{"formula": "ScNi₄Si (111)", "sg": "Cccm, no. 66", "case": "spin-paired calculation", "xc": "r2SCAN", "γ_surf [J/m^2]": 2.09}